Within r2SCAN+rVV10, Sr2Ge2Sb (P4/mbm) is found to have a states at the Fermi level per eV per atom of its element (Sr 4d) of 0.16, a states at the Fermi level per eV per atom of its element (Ge 4s) of 0.031, a states at the Fermi level per eV per atom of its element (Ge 4p) of 0.28, a states at the Fermi level per eV per atom of its element (Sb 5s) of 0.048 and a states at the Fermi level per eV per atom of its element (Sb 5p) of 0.22.